{"formula": "HfZrO4", "sg": "Pc", "case": "N on O's site, polar orthorhombic phase, Hf and Zr in alternate (001) planes, charge 0, spin 1/2, on the O site with 2 Hf and 1 Zr at a mean 2.11 Å, about C1 symmetry, nucleus: N with 2 Hf at 2.10 to 2.18 Å and 1 Zr at 2.20 Å, part of the defect and with the most spin", "xc": "DD-PBE0 on HSE06 geometries", "remark": "this charge is never the stable one", "a_iso(¹⁴N) [MHz]": 17.5, "dipolar hyperfine coupling T of ¹⁴N (A∥ = A_iso + 2T) [MHz]": 36.6, "¹⁴N nuclear quadrupole coupling constant [MHz]": 6.05, "local spin population from Voronoi analysis [electrons]": 0.832}
{"formula": "beta-Si3N4", "case": "Mn atom occupying a Si lattice site, charge 0, spin 3/2, about Cs symmetry, nucleus: N with 2 Si at 1.69 to 1.72 Å and 1 Mn at 1.85 Å, 1.85 Å from the atom with the most spin, mean of 2 alike", "xc": "PBEsol on HSE06 geometries", "a_iso(¹⁴N) [MHz]": 1.71, "dipolar hyperfine coupling T of ¹⁴N (A∥ = A_iso + 2T) [MHz]": 0.80, "¹⁴N nuclear quadrupole coupling constant [MHz]": -0.93, "local spin population from Voronoi analysis [electrons]": 0.102}